Computed values

We ran r²SCAN+rVV10 on CrOBr (Pmmn) and found that its density ρ is 4.73 g/cm3 and its cohesion energy is 4.49 eV/atom.